Calculated properties

| compound | space group | theory | remark | energy difference ΔE with respect to the Amm2 phase [meV/atom] |
|---|---|---|---|---|
| WIr2Co | Ama2 | LDA | doubtful: it includes the strain energy of another functional's geometry | 0.75 |
| SnGe | P63/mmc | GFN1-xTB (tight binding) | doubtful: it relaxed to a cell whose proportions differ from the given one's by over 8% | 56.18 |